Simulation summary

At the DFT (r2SCAN) level, GaIO6Pb [No. 149] (+1% (0001) biaxial strain) shows a strain energy per atom of 2.262 meV atom⁻¹ and an average of the two in-plane principal stresses (tension taken as positive) of 2.589 GPa. According to PET-MAD-S 1.6 (machine-learned potential), Li2O4PTl [No. 121] (under uniaxial strain of -0.5% in the [100] direction) has a strain energy per atom of 0.019 meV atom⁻¹ and an axial stress under uniaxial loading (tensile positive) of -0.142 GPa. At the SCAN+rVV10 level, Ga3InSTe3 [No. 156] ((0001)-plane biaxial strain: +2%, cell clamped out of plane) shows a strain energy per atom of 6.667 meV atom⁻¹ and an average of the two in-plane principal stresses (tension taken as positive) of 1.898 GPa. At the GFN1-xTB (tight binding) level, CuAu-ordered AlAs2Ga ((100)-plane biaxial strain: -2.25%, cell clamped out of plane) shows a strain energy per atom of 11.10 meV atom⁻¹ and an average of the two in-plane principal stresses (tension taken as positive) of -3.662 GPa. According to SevenNet-l3i5 (machine-learned potential), Ge2MoNi2Pd [No. 99] (under uniaxial strain of -1% in the [001] direction) has a strain energy per atom of 0.685 meV atom⁻¹ and an axial stress under uniaxial loading (tensile positive) of -1.591 GPa. According to AM05, MgNaO2Rb [No. 15] (+3% (001) biaxial strain) has a strain energy per atom of 7.623 meV atom⁻¹ and an average of the two in-plane principal stresses (tension taken as positive) of 2.391 GPa. At the vdW-DF-cx level, tungstenite (S2W) [No. 194] (uniaxially strained by +2.25% along [11-20], zero transverse strain) shows a strain energy per atom of 6.551 meV atom⁻¹ and an axial stress under uniaxial loading (tensile positive) of 5.141 GPa. According to DFT (r2SCAN), O8Sc4Ti [No. 12] (+1.5% (010) biaxial strain) has a strain energy per atom of 4.499 meV atom⁻¹ and an average of the two in-plane principal stresses (tension taken as positive) of 3.894 GPa. According to DFT-LDA, 1T-HfSe2 [No. 164] (under uniaxial strain of -2.4% in the [11-20] direction) has a strain energy per atom of 5.243 meV atom⁻¹ and an axial stress under uniaxial loading (tensile positive) of -2.748 GPa. At the GFN1-xTB (tight binding) level, In4As3Sb [R3m] (-1.5% biaxial strain in the (0001) plane) shows a strain energy per atom of 3.006 meV atom⁻¹ and an average of the two in-plane principal stresses (tension taken as positive) of -1.090 GPa. According to DFT-LDA, AsGa2In3Sb4 [No. 160] (uniaxially strained by -2.25% along [0001], zero transverse strain) has a strain energy per atom of 4.788 meV atom⁻¹ and an axial stress under uniaxial loading (tensile positive) of -2.309 GPa. At the r²SCAN+rVV10 level, Cd2PbRb2Se4 [No. 12] (under uniaxial strain of +2% in the [010] direction) shows a strain energy per atom of 1.649 meV atom⁻¹ and an axial stress under uniaxial loading (tensile positive) of 0.858 GPa. According to DFT (PBEsol), GaN (applied [11-20]–[1-100] shear of +4.5%) has a strain energy per atom of 7.764 meV atom⁻¹ and a τ of 4.859 GPa. At the DFT (r2SCAN) level, AsGa4PSb2 [No. 82] (under uniaxial strain of +1% in the [100] direction) shows a strain energy per atom of 0.619 meV atom⁻¹ and an axial stress under uniaxial loading (tensile positive) of 0.803 GPa. According to r²SCAN+D3(BJ), FH3K2Mg [No. 71] (-1% (001) biaxial strain) has a strain energy per atom of 0.769 meV atom⁻¹ and an average of the two in-plane principal stresses (tension taken as positive) of -0.830 GPa. At the DFT (PBEsol) level, GaAl2B2Sb5 [R3m] (-0.5% uniaxial strain along [0001]) shows a strain energy per atom of 0.250 meV atom⁻¹ and an axial stress under uniaxial loading (tensile positive) of -0.660 GPa.